Calculated properties

compound	symmetry	system	functional	remark	result
ZrCrN2	P-6	-	GGA-PBEsol	-	density of states within about 0.4 eV of the Fermi energy 0.451 states/eV per atom
CuAg5As2S8	C2	P = 2 GPa	r²SCAN	-	theoretical direct band gap 0.703 eV
NiTlTe	C2/m	at the lattice parameters of NiTlSe	r²SCAN+rVV10	-	density of states within about 0.2 eV of the Fermi energy 0.354 states/eV per atom
Y2Co4SiGe	Amm2	(110)-layered antiferromagnetic order	GGA-PBEsol	doubtful: a label or description may not fit the structure that was computed	magnetization M 0.0 μB/atom
WCu6Ti5	Cmmm	-	PET-OMat-S (machine-learned potential)	-	E_form 0.0 eV per atom
bixbyite indium(III) oxide	-	(111) in-plane biaxial strain of +1.5%, no out-of-plane cell relaxation	r²SCAN	-	elastic strain energy 6.124 meV atom⁻¹; mean in-plane stress (negative in compression) 5.259 GPa
ZnInAsSe	R3m	-	SevenNet-0 (machine-learned potential)	without LO-TO splitting	maximum zone-center phonon frequency (no LO-TO splitting) 197 cm⁻¹
V2MoSe4Te2	P-6m2	-	HSE	-	magnetization M 0.2 μB/atom
GaSeS	P-1	-	PET-MAD-S 1.6+D3(BJ) (machine-learned potential)	without LO-TO splitting	maximum zone-center phonon frequency (no LO-TO splitting) 412 cm⁻¹
Mg2Ge3	C2/m	-	HSE12s	-	average volume per atom 19 Å^3/atom
RhNi7	Fm-3m	-	GGA-PBEsol	-	density of states within about 0.2 eV of the Fermi energy 1.651 states/eV per atom; near-E_F spin polarization -63.90 %; largest local spin magnetic moment μ_spin 0.794 Bohr magnetons
Fe3CoPtNi7	Pmmm	-	SevenNet-0 (machine-learned potential)	-	bulk elastic modulus 181 GPa